Pd3Au2Al (space group Cmmm) | LDA (remark: doubtful: it includes the strain energy of another functional's geometry) | E_form -0.44 eV per atom
Nb2CN (space group P3m1), (11-20) surface, 4.6 Å film | r²SCAN+SOC | computed energy gap 0.00 eV
(100)-oriented Cd2ZnSeTe2 surface (space group I-4m2), 8.8 Å film | HSE06 | ionization potential (IP) 5.81 eV
(101)-oriented Pt5Zn surface (space group P4/mmm), 10.7 Å film | PET-OMat-S (machine-learned potential) | surface energy γ 1.62 J/m^2
VCr3 (space group Cmcm) | PBEsol | average DOS within approximately ±0.2 eV of the Fermi level 0.547 states/eV per atom
Ba6Ag5Ga (space group C2/m), zinc on the silver site (ZnAg) (site 3 of 3), 1 in 10 | HSE06 | average DOS within approximately ±0.4 eV of the Fermi level 0.697 states/eV per atom
Hg2Zn4S5Se (space group P3m1), neutral mercury vacancy (VHg) (site 2 of 2), 36-atom cell, from the pure elements | rev-vdW-DF2 (remark: doubtful: it includes the strain energy of another functional's geometry) | defect formation enthalpy ΔHf 1.83 eV
In3Ga2AsSb4 (space group C2) | r2SCAN | a 6.293 Å | b-axis lattice constant 31.59 Å | unit cell dimension c 4.446 Å
(110)-oriented Hf3Mn2Ag surface (space group P4/mmm), 6.6 Å film | PBEsol | net magnetic moment μ 0.41 Bohr magnetons per atom
Hf5In2 (space group P-1), gallium on the indium site (GaIn), 1 in 8 | MACE-MPA-0 (machine-learned potential) | substitution energy E_sub -0.33 eV
Co2Ni2InSb (space group P-6m2), neutral indium vacancy (VIn), 36-atom cell, from the pure elements | PBEsol (remark: not the ground state) | defect formation enthalpy ΔHf -0.01 eV
(001)-oriented Ti3MoPt surface (space group Cmcm), 4.4 Å film | r²SCAN+SOC (remark: doubtful: it includes the strain energy of another functional's geometry) | surface energy γ 2.20 J/m^2